triclinic lithium neptunium tin bromide (Li2NpSnBr8) (P-1) / r²SCAN+rVV10 / formation energy: -1.44 eV/atom
tetragonal Y8Ge5Bi (I-4) / r²SCAN / formation energy: -0.99 eV/atom